First-principles data

Calculations on the (010) surface of TiW3 (space group Cmmm) (4.5 Å film) with GGA-PBE yield a density of states within about 0.2 eV of the Fermi level of 1.425 states/eV per atom.